hexagonal Zr6FeTe2(10-10) slab (P-62m, hexagonal), Zr termination above Te by r2SCAN -> on-site magnetic moment μ of the outermost Fe atoms 1.51 μB
monoclinic Mn2NbSe6(4 0 -1) slab (C2/m, monoclinic), Se (out of MnSe) termination above Mn (out of MnSe) and Se by r2SCAN+rVV10 -> on-site magnetic moment μ of the outermost Mn atoms 3.57 μB, on-site magnetic moment μ of the outermost Nb atoms 0.18 μB
hexagonal Cs3Nb2Cl9(10-11) slab (P6_3/mmc, hexagonal), Cl termination above Cs by r2SCAN+rVV10 -> on-site magnetic moment μ of the outermost Nb atoms 0.49 μB
Co(OH)2 (C2/m), (110) surface, ending in OH over Co by r2SCAN+U+rVV10 -> on-site magnetic moment μ of the outermost Co atoms 2.57 μB
melilite-type Ca2CoSi2O7(1 0 0) slab, O termination above Ca by r2SCAN+U -> on-site magnetic moment μ of the outermost Co atoms 2.41 μB
C24H18CuN2O8 (P-1), (100) surface, ending in H (out of C2H2) over O, C, 2 H (out of CH2), half a plane of C, C (out of CH2), O, C2H (out of C2H2) and C2O by r2SCAN+rVV10 -> on-site magnetic moment μ of the outermost Cu atoms 0.65 μB
CaVO3 (P-1), (110) surface, ending in O over O and Ca by r2SCAN+U -> on-site magnetic moment μ of the outermost V atoms 0.73 μB
monoclinic Sr2SnVO6(1 1 1) slab (P2_1/c, monoclinic), O (out of 4 O) termination above 3 O (out of 4 O) and O by r2SCAN+U -> on-site magnetic moment μ of the outermost V atoms 0.00 μB
cubic MnCu4Sn(1 0 0) slab (F-43m, cubic), a half layer of Mn termination above 2 Cu by r2SCAN -> on-site magnetic moment μ of the outermost Mn atoms 4.14 μB
orthorhombic FePt5(0 1 0) slab (Cmmm, orthorhombic), 2 Pt termination above FePt by r2SCAN -> on-site magnetic moment μ of the outermost Pt atoms 0.34 μB, on-site magnetic moment μ of the outermost Fe atoms 3.58 μB
triclinic Ca2Fe(PO4)2·4H2O(0 1 1) slab (P-1, triclinic), CaH termination above 2 O by r2SCAN+U -> on-site magnetic moment μ of the outermost Fe atoms 3.42 μB
monoclinic Ca2RuO4(1 1 -1) slab (P2_1/c, monoclinic), O termination above Ca by r2SCAN -> on-site magnetic moment μ of the outermost Ru atoms 1.11 μB
Ni2Pt3Zn (P4/mmm), (100) surface, ending in half a plane of Ni2Zn over 3 Pt by r2SCAN -> on-site magnetic moment μ of the outermost Ni atoms 1.12 μB
rhombohedral PuS(0001) slab (R-3m, rhombohedral), a half layer of Pu termination above S by r2SCAN -> on-site magnetic moment μ of the outermost Pu atoms 5.01 μB
tetragonal Y2FeAl4Ge2(1 0 1) slab (I4/mmm, tetragonal), Al termination above Ge by r2SCAN -> on-site magnetic moment μ of the outermost Fe atoms 1.88 μB
tetragonal TiNbO4(1 0 0) slab (I4_1md, tetragonal), O termination above TiNbO2 by r2SCAN+U -> on-site magnetic moment μ of the outermost Ti atoms 0.57 μB